Calculated properties

amorphous 4:1:1 indium-gallium-zinc oxide, O atom (bonded to 2 In, 1 Ga and 1 Zn at 1.84 to 2.19 Å), non-defective cell, melt-quench realization 5 by HSE06 on r2SCAN geometries (remark: such values missed their lab check; a learned potential made the glass; the sign means little, as η is near 1) -> ¹⁷O quadrupole coupling C_Q (eQV_zz/h) -2.57 MHz
amorphous 1:1:4 indium-gallium-zinc oxide, O atom (bonded to 4 Zn; 3.11 Å from the defect) at interstitial H (charge -1; as a hydroxyl; nearest metals Zn at 2.3 Å, Zn at 2.5 Å, Zn at 2.5 Å, Zn at 2.6 Å and Zn at 2.9 Å) by LAK on r2SCAN geometries (remark: such values missed their lab check; a learned potential made the glass; metals trap two of the electrons, and in HSE06 such forms are almost never as stable as charge +1; includes a lasting rearrangement of the glass) -> ¹⁷O quadrupole coupling C_Q (eQV_zz/h) -1.84 MHz
amorphous ternary oxide containing indium and zinc in a mole ratio of 1 to 3, O atom (bonded to 5 Zn at 1.96 to 2.21 Å), non-defective cell, melt-quench realization 5 by r2SCAN meta-GGA (remark: such values missed their lab check; a learned potential made the glass) -> ¹⁷O quadrupole coupling C_Q (eQV_zz/h) 2.04 MHz, electric field gradient asymmetry parameter 0.42
amorphous 1:2:1 indium-gallium-zinc oxide, O atom (bonded to 1 In, 2 Ga and 1 Zn; 3.74 Å from the defect) at an O vacancy holding one H (charge +1; as H on metal; the missing O was bonded to 1 In and 2 Zn; nearest metals Zn at 1.9 Å, In at 1.9 Å, Zn at 1.9 Å, Ga at 3.5 Å and Ga at 3.7 Å) by r2SCAN meta-GGA (remark: such values missed their lab check; a learned potential made the glass; includes a lasting rearrangement of the glass) -> ¹⁷O quadrupole coupling C_Q (eQV_zz/h) 0.75 MHz, electric field gradient asymmetry parameter 0.87
amorphous In-Zn oxide (In:Zn = 5:1), O atom (bonded to 2 In and 2 Zn at 1.98 to 2.53 Å), defect-free, quenched sample 6 by r2SCAN meta-GGA (remark: such values missed their lab check; a learned potential made the glass) -> ¹⁷O quadrupole coupling C_Q (eQV_zz/h) 2.42 MHz, electric field gradient asymmetry parameter 0.72
amorphous ternary oxide containing indium and gallium in a mole ratio of 1 to 1, O atom (bonded to 1 In and 2 Ga; 3.66 Å from the defect) at interstitial H (charge -1; as H on metal; nearest metals Ga at 1.7 Å, In at 1.9 Å, Ga at 2.9 Å, Ga at 3.0 Å and In at 3.5 Å) by LAK on r2SCAN geometries (remark: such values missed their lab check; a learned potential made the glass; usually not the lowest form at this charge) -> ¹⁷O quadrupole coupling C_Q (eQV_zz/h) 4.75 MHz
amorphous ternary oxide containing gallium and zinc in a mole ratio of 5 to 1, O atom (bonded to 2 Ga and 1 Zn; 2.54 Å from the defect) at an O vacancy holding one H (charge -1; as H on metal; the missing O was bonded to 2 Ga and 1 Zn; nearest metals Ga at 1.6 Å, Ga at 1.6 Å, Zn at 2.3 Å, Ga at 2.9 Å and Ga at 3.1 Å) by r2SCAN meta-GGA (remark: such values missed their lab check; a learned potential made the glass; metals trap two of the electrons) -> ¹⁷O quadrupole coupling C_Q (eQV_zz/h) 4.86 MHz, electric field gradient asymmetry parameter 0.11
amorphous 2:1:3 indium-gallium-zinc oxide, O atom (bonded to 3 In and 1 Zn; 3.07 Å from the defect) at an O vacancy holding one H (charge -1; as H on metal; the missing O was bonded to 2 In and 2 Zn; nearest metals In at 1.4 Å, In at 2.3 Å, Zn at 2.4 Å, Zn at 3.1 Å and Zn at 3.1 Å) by LAK on r2SCAN geometries (remark: such values missed their lab check; a learned potential made the glass; it may ionize in a larger cell; metals trap two of the electrons, and in HSE06 such forms are almost never as stable as charge +1) -> ¹⁷O quadrupole coupling C_Q (eQV_zz/h) 4.00 MHz
amorphous In₂O₃, O atom (bonded to 3 In at 2.07 to 2.23 Å) (the higher in coupling of 2 such), non-defective cell, melt-quench realization 6 by r2SCAN meta-GGA (remark: such values missed their lab check; a learned potential made the glass) -> ¹⁷O quadrupole coupling C_Q (eQV_zz/h) 5.78 MHz, electric field gradient asymmetry parameter 0.08
amorphous 3:2:1 indium-gallium-zinc oxide, O atom (bonded to 2 In and 2 Ga; 3.93 Å from the defect) at an O vacancy holding one H (charge -1; as H on metal; the missing O was bonded to 3 In; nearest metals In at 1.9 Å, In at 2.0 Å, In at 2.4 Å, In at 3.0 Å and Ga at 3.5 Å) by HSE06 on r2SCAN geometries (remark: such values missed their lab check; a learned potential made the glass; metals trap two of the electrons, and in HSE06 such forms are almost never as stable as charge +1) -> ¹⁷O quadrupole coupling C_Q (eQV_zz/h) 2.51 MHz
amorphous ternary oxide containing indium and zinc in a mole ratio of 2 to 1, O atom (bonded to 3 In and 1 Zn at 2.08 to 2.36 Å), non-defective cell, melt-quench realization 5 by r2SCAN meta-GGA (remark: such values missed their lab check; a learned potential made the glass) -> ¹⁷O quadrupole coupling C_Q (eQV_zz/h) 3.17 MHz, electric field gradient asymmetry parameter 0.85
amorphous ternary oxide containing indium and gallium in a mole ratio of 1 to 5, O atom (bonded to 1 In and 2 Ga; 2.80 Å from the defect) at interstitial H (charge -1; as a hydroxyl; nearest metals Ga at 2.2 Å, Ga at 2.3 Å, Ga at 2.3 Å, Ga at 2.6 Å and Ga at 2.7 Å) by HSE06 on r2SCAN geometries (remark: such values missed their lab check; a learned potential made the glass; metals trap two of the electrons, and in HSE06 such forms are almost never as stable as charge +1; includes a lasting rearrangement of the glass) -> ¹⁷O quadrupole coupling C_Q (eQV_zz/h) 3.73 MHz
amorphous In-Ga-Zn oxide (In:Ga:Zn = 2:1:1), O atom (bonded to 2 In and 2 Zn; 3.97 Å from the defect) at an O vacancy holding one H (charge -1; as H on metal; the missing O was bonded to 2 In and 1 Ga; nearest metals In at 2.0 Å, In at 2.1 Å, Ga at 2.1 Å, Zn at 2.7 Å and Zn at 3.2 Å) by LAK on r2SCAN geometries (remark: such values missed their lab check; a learned potential made the glass; it may ionize in a larger cell; metals trap two of the electrons, and in HSE06 such forms are almost never as stable as charge +1) -> ¹⁷O quadrupole coupling C_Q (eQV_zz/h) -3.81 MHz
amorphous Ga-Zn oxide (Ga:Zn = 1:5), O atom (bonded to 1 Ga and 2 Zn; to 1 Ga and 3 Zn without the defect; 2.71 Å from the defect) at an O vacancy (charge +2; the missing O was bonded to 1 Ga and 2 Zn; nearest metals Zn at 2.2 Å, Zn at 2.3 Å, Ga at 2.7 Å, Ga at 3.1 Å and Zn at 3.3 Å) by HSE06 on r2SCAN geometries (remark: such values missed their lab check; a learned potential made the glass; includes a lasting rearrangement of the glass) -> ¹⁷O quadrupole coupling C_Q (eQV_zz/h) 4.95 MHz
amorphous 2:3:1 indium-gallium-zinc oxide, O atom (bonded to 3 Ga; 3.43 Å from the defect) at an O vacancy holding two H (charge +2; as one H on metal and a hydroxyl; the missing O was bonded to 2 In and 2 Ga; nearest metals Ga at 1.9 Å, Ga at 2.4 Å, In at 2.5 Å, In at 3.0 Å and In at 3.4 Å) by LAK on r2SCAN geometries (remark: such values missed their lab check; a learned potential made the glass) -> ¹⁷O quadrupole coupling C_Q (eQV_zz/h) 4.26 MHz
amorphous In-Ga-Zn oxide (In:Ga:Zn = 1:3:2), O atom (bonded to 1 In, 1 Ga and 2 Zn; 3.27 Å from the defect) at an O vacancy holding two H (charge 0; as two H on metals; the missing O was bonded to 1 Ga and 3 Zn; nearest metals Zn at 1.7 Å, Zn at 2.0 Å, Ga at 2.3 Å, Zn at 2.9 Å and Ga at 3.2 Å) by r2SCAN meta-GGA (remark: such values missed their lab check; a learned potential made the glass) -> ¹⁷O quadrupole coupling C_Q (eQV_zz/h) 3.14 MHz, electric field gradient asymmetry parameter 0.54